RaAuOF in P4/nmm by r2SCAN meta-GGA => min. optical phonon freq. at Γ (imag. as negative) -218.7 1/cm
Be₃Hg₂ZnS₆ in P3m1 by PET-OMat-S (machine-learned potential) => min. optical phonon freq. at Γ (imag. as negative) 24.56 1/cm